First-principles data

With HSE06, we obtain for SrAuIn2Ge (I4mm, tetragonal) a volume of 24.8 Å³/atom.